Simulation summary

When Sc$_{6}$WO$_{12}$ in R$\bar{3}$, no. 148 is calculated with GLLB-SC, the theoretical GLLB-SC direct–fundamental gap difference is 0.13 eV. We ran GLLB-SC on Li$_{2}$CdCl$_{4}$ in Cmmm, no. 65 and found that its theoretical GLLB-SC direct–fundamental gap difference is 0.02 eV.